formula & space group & case & method & theoretical band gap [eV] \\
\hline
SnPbSi$_2$O$_8$ & #44 & 5 GPa & revPBE & 1.33 \\